DFT results

Within PBEsol, Si: the Si(001) surface with 1 B and 2 Si added, structure c760b6 is found to have an energy from the start of 0.10 eV.